{"formula": "ZrHfAs2S2", "sg": "C2", "case": "P atom occupying an As lattice site, 1 in every 10 substituted", "xc": "hybrid DFT (HSE06)", "density of states within about 0.4 eV of the Fermi level [states/eV per atom]": 0.126}